DFT results

Within r²SCAN+U, triclinic CaFe2(SeO3)4 (space group P1) is found to have a principal EFG component V_zz at the Ca site of 2.62 ×10²¹ V/m², a η_Q(Ca) of 0.60, a size of the Ca NMR quadrupolar coupling C_Q of 2.59 MHz and a highest-frequency Ca NQR line of 0.534 MHz.

monoclinic RbLiUCl5 (space group C2/c) was studied in r²SCAN+U, where its electron band mass equals 8.60 m_0.

monoclinic CsAcMnS4 (space group P2_1/m) was studied in r²SCAN+rVV10, where its energy above hull (E_hull) equals 96 meV/atom, its atomization energy per atom equals 4.46 eV/atom, its volumetric mass density equals 4.43 g/cm3 and its formation energy with SOC equals -1.549 eV/atom.

Within r2SCAN, tetragonal Rb2BaAcF8 (space group I-4m2) is found to have a Curie point temperature of 33 K, a MFA critical temperature T_c of 86 K, a Curie–Weiss θ of 86 K and an energy width of the spin-wave spectrum of 846 meV.

Within r2SCAN, tetragonal Rh3CuIn4 (space group I4/mmm) is found to have an ω_p of 4.71 eV, a √⟨v_F²⟩ of 5.90 ×10⁵ m/s, a figure of merit ρ_0λ of 14.3 ×10⁻¹⁶ Ω m², a smallest principal plasma frequency of 4.51 eV, a largest principal plasma frequency of 5.07 eV and a resistivity scaling figure of merit ρλ for the best axis of 12.4 ×10⁻¹⁶ Ω m².

Within r2SCAN, orthorhombic Mg2Ir2Si (space group Immm) is found to have an atomic volume of 16.6 Å³/atom.

Within r²SCAN+U, CaFeTeO6 (space group P-31c) is found to have a Fe magnetic moment of 3.40 Bohr magnetons.

Within r2SCAN, monoclinic Cs2RbPaO4 (space group P2/m) is found to have an atomic volume of 21.9 Å³/atom.

Within r2SCAN, Bi2ZnS4 (space group C2/m) is found to have a hole effective mass m_h* at 18° from [001] of 0.75 m_0, a hole mass along the b-axis of 1.1 m_0 and a hole effective mass m_h* at 18° from the (100) normal of 1.2 m_0.

Within HSE06, rhombohedral Rb8I3BrCl4 (space group R-3m) is found to have a theoretical band gap including spin-orbit coupling of 4.68 eV.

Ag2Al3 (space group P1) was studied in r2SCAN, where its hyperbolic spectral bandwidth Δ(ħω) equals 0.00 eV and its mean ε2 over 800–2500 nm (interband only, no Drude term) equals 63.

Within r²SCAN+rVV10, rhombohedral Li2SrPbBr6 (space group R3) is found to have a density of states effective mass for electrons of 0.89 m_0, a N_c at room temperature of 2.1e+19 cm^-3, an energy separation to the next conduction band of 0.89 eV, an effective hole mass of 2.2 m_0, a valence band DOS mass of 5.7 m_0 and an effective density of states in the valence band at room temperature of 3.4e+20 cm^-3.

orthorhombic RbPbGaTe3 (space group Cmcm) was studied in r²SCAN+rVV10, where its theoretical minimum direct band gap with spin-orbit coupling equals 0.44 eV.

monoclinic Ac2Fe2Si2C (space group C2/m) was studied in r2SCAN, where its Fermi-level DOS including spin-orbit effects equals 0.19 per eV per atom.

C24H24N6O8S2Zn (space group P-1) was studied in r²SCAN+rVV10, where its closest Zn–O contact distance equals 2.12 Å.

tetragonal VZn2Ga (space group P4/mmm) was studied in r2SCAN, where its closest V–Ga contact distance equals 2.66 Å and its smallest zinc–zinc separation d_min equals 2.66 Å.

Within r²SCAN+rVV10, orthorhombic SrCeCuSe2S (space group Cmcm) is found to have a density of states effective mass for electrons of 0.76 m_0, a N_c at room temperature of 1.7e+19 cm^-3, a splitting between the lowest CB and the next like-spin CB of 0.32 eV, a valence band DOS mass of 30 m_0, an effective density of states in the valence band at room temperature of 4.1e+21 cm^-3 and an energy offset ΔE to the next same-spin valence band of 0.00 eV.

Within HSE06, cubic TlPt3O4 (space group Fm-3m) is found to have a theoretical band gap E_g of 2.39 eV.

monoclinic K2TlPuCl6 (space group P2_1/c) was studied in r²SCAN+U, where its energy above hull (E_hull) equals 31 meV/atom and its volumetric mass density equals 3.77 g/cm3.

orthorhombic La3PdGa10 (space group Pmmm) was studied in r2SCAN, where its reflectance at 450 nm equals 53 %, its reflectance at 550 nm equals 54 %, its reflectance at 633 nm equals 56 % and its reflectance at 650 nm equals 57 %.

tetragonal Ba2CdGa7 (space group P-4m2) was studied in r2SCAN, where its absorption cross section per particle volume (C_abs/V) for a small sphere immersed in water, 400 to 700 nm equals 12 μm²/μm³ and its absorption cross section per particle volume (C_abs/V) for a small sphere immersed in water, 700 to 1350 nm equals 5.4 μm²/μm³.

Within r2SCAN, hexagonal HfRuGa (space group P-62m) is found to have a λ_dip (reflectance) of 600 nm and a R at the reflectance dip of 41 %.

Within r2SCAN, BaCa (space group Pmma) is found to have an ω_p of 1.55 eV, a √⟨v_F²⟩ of 2.62 ×10⁵ m/s, a figure of merit ρ_0λ of 60.8 ×10⁻¹⁶ Ω m², a smallest principal plasma frequency of 1.09 eV, a largest principal plasma frequency of 2.04 eV and a resistivity scaling figure of merit ρλ for the best axis of 38.3 ×10⁻¹⁶ Ω m².

Within r2SCAN, orthorhombic Co3Ni (space group Pmm2) is found to have an absorption cross section per particle volume (C_abs/V) for a small sphere immersed in water, 400 to 700 nm of 10 μm²/μm³ and an absorption cross section per particle volume (C_abs/V) for a small sphere immersed in water, 700 to 1350 nm of 3.7 μm²/μm³.